| formula | symmetry | functional | remark | energy of mixing from La2NiZnC and La2NiZnB in the P4/mmm structure [meV/atom] |
|---|---|---|---|---|
| La4Ni2Zn2BC | I4/mmm | LDA | doubtful: the cell and its end members may not have kept one structure | -8.124 |